cubic KH (potassium hydride) (space group Fm-3m)
functional: r2SCANh
lattice constant a: 5.658 Å
experiment: a = 5.708 Å (fcc)